Computed values

## Fr2Ag2HfSe4 (space group C222)
r2SCAN+rVV10 shifted to the HSE06 gap results
refractive index n along [100] at λ = 589 nm: 2.44
refractive index along the b axis at 589 nm: 2.38
refractive index n in the crystallographic c direction at λ = 589 nm: 2.43

## Sb3AsTe6 (space group P21/m)
r2SCAN+rVV10 shifted to the HSE06 gap results
refractive index along the b axis at 589 nm: 4.48
589 nm refractive index along an indicatrix axis inclined at 18° to a: 4.98
refractive index at 41° from [001] at a wavelength of 589 nm: 5.51

## Rb3Ca2CuCl9 (space group C2/m)
r2SCAN+rVV10 shifted to the HSE06 gap results
refractive index along the b axis at 589 nm: 1.68
589 nm refractive index along an indicatrix axis inclined at 36° to a: 1.68
refractive index at 39° from [001] at a wavelength of 589 nm: 1.71

## Ca5Sb3F (space group I4/mcm)
r2SCAN+rVV10 shifted to the HSE06 gap results
refractive index for 589 nm light polarised normal to the c axis: 3.82
refractive index n in the crystallographic c direction at λ = 589 nm: 3.57